r2SCAN+D3(BJ) run on (110)-oriented zinc-blende AsB surface, 5.1 Å thick (remark: doubtful: it includes the strain energy of another functional's geometry) finished: surface energy = 1.86 J/m²
DFT (LDA) run on CdO (F-43m), (110) surface, 9.0 Å film finished: electron affinity = 5.59 eV
DFT (PBEsol) run on HfZrO4 (Pc), (010) surface, 10.6 Å film finished: computed band gap = 3.87 eV
revTPSS run on (0001)-oriented α-Ga2O3 surface, 9.1 Å thick finished: electron affinity = 4.14 eV; vs lab value: Ga2O3 (C2/m): electron affinity = 4 eV (approximate)
DFT (PBEsol) run on ordered Hf0.5Zr0.5Se0.75S0.25Te, nanosheet finished: work function = 4.98 eV
DFT (r2SCAN) run on PdTa2TeS2Se3, sheet (remark: doubtful) finished: work function = 5.00 eV
PBE+D3(BJ) run on MoS4V (Pmma, orthorhombic), nanosheet, layer count 2 finished: cleavage energy = 0.60 J/m²
DFT (PBEsol) run on Mo2W (P-3m1, trigonal) finished: volume = 15.5 Å³ per atom
DFT (LDA) run on GeInO7ScSi (P1, triclinic) (remark: doubtful: it includes the strain energy of another functional's geometry) finished: energy of mixing from ScInSi2O7 and ScInGe2O7 in the C2 structure = 4.638 meV/atom
DFT (PBE) run on (10-10)-oriented NiPt surface (R-3m, rhombohedral), 3.9 Å thick finished: magnetic moment = 0.58 μB per atom
PET-OMat-S (machine-learned potential) run on AlGaIrRu (P4mm, tetragonal) finished: volume = 13.8 Å³ per atom
DFT (r2SCAN) run on Ga3Al3P5As (P3m1), Si substituting for P (site 1 of 5), 5% Si (remark: doubtful: the moment doesn't fit the electron count, so bands are partly filled on this k-mesh) finished: net spin moment of the cell = 0.516 μB, largest spin moment on one atom = 0.072 μB
DFT (PBE) run on AlIn2O6Sc (R3, rhombohedral) finished: electron effective mass = 0.29 electron masses
PET-OMat-S+D3(BJ) (machine-learned potential) run on Hf3ZrSe8, sheet finished: formation energy = -1.24 eV per atom
revTPSS run on LaRu6Si4Y (P6/mmm, hexagonal) finished: density of states within about 0.4 eV of the Fermi level = 0.813 states/eV per atom
DFT (PBEsol) run on (010)-oriented C2NiY surface (Amm2, orthorhombic), 4.5 Å thick finished: work function = 4.16 eV
PW91 run on (10-10)-oriented ordered PbS0.75Se0.25 surface (R-3m, rhombohedral), 6.2 Å thick finished: ionization energy = 4.65 eV
DFT (r2SCAN) run on SnGe2O6 (C2), Bi substituting for Sn, 1 in 4 finished: net spin moment of the cell = 1 μB, largest spin moment on one atom = 0.195 μB
DFT (PBE) run on Ga2Al2P3As (Pmm2), neutral Ga-on-Al antisite, 32-atom cell finished: mean outward shift of the defect site's first shell of neighbours = 0.006 Å, largest shift of a host atom = 0.009 Å
DFT (PBEsol) run on alpha-Ta2C (P-3m1), (10-10) surface, 5.4 Å film finished: surface energy = 3.84 J/m²
PET-OMAD-S (machine-learned potential) run on Cl6Tl2W (Fm-3m, cubic) finished: volume = 25.2 Å³ per atom
revPBE run on (11-20)-oriented BaBiCd2Sb surface (P3m1, trigonal), 9.9 Å thick (remark: doubtful: it includes the strain energy of another functional's geometry) finished: surface energy = 0.34 J/m²
DFT (PBEsol) run on HfTi5N6 (P2/m) finished: lattice constant a = 5.224 Å, lattice constant b = 3.019 Å, lattice constant c = 7.367 Å, β of the conventional cell = 90.02 °
rSCAN run on InGaS3 (Cc), (010) surface, 6.7 Å film (remark: doubtful: it includes the strain energy of another functional's geometry) finished: surface energy = 0.46 J/m²
PBE+D3(BJ) run on ordered In0.5Ga0.5S0.5Se0.5 (R3m, rhombohedral), nanosheet, layer count 2 (remark: doubtful) finished: electron affinity = 4.95 eV
PBE+rVV10L run on AlAs2Ga2Sb (Imm2, orthorhombic) finished: computed widest gap near the Fermi level = 0.213 eV, computed gap between filled and empty levels = 0.213 eV
hybrid DFT (HSE06) run on O10PdPtTe4 (P-1, triclinic), nanosheet, layer count 2 finished: electron affinity = 3.43 eV
DFT (PBEsol) run on KNi2Se2 (I4/mmm), (100) surface, 5.8 Å film finished: density of states within about 0.2 eV of the Fermi level = 1.176 states/eV per atom
DFT (PBEsol) run on S2TiV (Pmc21, orthorhombic) finished: density of states within about 0.2 eV of the Fermi level = 0.597 states/eV per atom
vdW-DF run on Cd3S2Te (P3m1), As substituting for Te, under -3% of biaxial strain in the (0001) plane (on the ordered crystal's own axes), 1 in 4 (remark: doubtful: the moment doesn't fit the electron count, so bands are partly filled on this k-mesh) finished: net spin moment of the cell = 0.553 μB, largest spin moment on one atom = 0.211 μB
DFT (LDA) run on (001)-oriented Au2Mn surface (I4/mmm, tetragonal), 8.7 Å thick finished: magnetic moment = 1.37 μB per atom
rigid-ion Morse (force field) run on (11-20)-oriented ordered Mg0.5Zn0.5O surface (R3m, rhombohedral), 9.8 Å thick finished: surface energy = 1.28 J/m²